La4Ni3Pt in Pmm2; DFT (r2SCAN); colour CIELAB (L*) 80; colour CIELAB (a*) -1; colour CIELAB (b*) 4; colour CIELAB (C*) 4
Ca4Pd4As3 in C2/c; DFT (r2SCAN); mean Bader charge (Ca) 1.39 e; mean Bader charge (Pd) -0.70 e; mean Bader charge (As) -0.92 e
ScIrZn in Cmcm; DFT (r2SCAN); width of hyperbolic range 0.00 eV; mean interband ε2 from 800 to 2500 nm 37
BaSbTe2F in P4/nmm; r²SCAN+rVV10; distance to the next valence band 0.00 eV
HfNbPd in P4/nmm; DFT (r2SCAN); formation energy -0.44 eV per atom
Ba4Y2Fe2O11 in Pmc2_1; r²SCAN+U; bulk modulus 101 GPa
Ba2HfF8 in Cm; DFT (r2SCAN); quadrupole coupling size (Hf) 2410 MHz; highest NQR line (Hf) 512 MHz
Ba3Pd4Bi2 in C2/m; r²SCAN+rVV10; electrons per atom (filled shells, Ba 5p) 6.0; band centre from the Fermi level (filled shells, Ba 5p) -13.82 eV; electrons per atom (filled shells, Pd 4d) 9.5; band centre from the Fermi level (filled shells, Pd 4d) -2.62 eV; electrons per atom (filled shells, Bi 6s) 1.8; band centre from the Fermi level (filled shells, Bi 6s) -11.03 eV